Compound	Case	Functional	Remark	Average O-Hf back-bond ICOHP before surface modification (bonds that stay intact, surface O that receives 1 added H) [eV]	Back-bond strength as mean ICOHP after modification, intact O–Hf bonds of surface O bonded to 1 added H [eV]
initially bare a-HfO2 with 0.8 HF adsorbed per nm²	1.20 nm^2 surface supercell	r2SCAN+rVV10	from a provisional projection; one patch of a glass that a learned potential made	-6.79	-4.22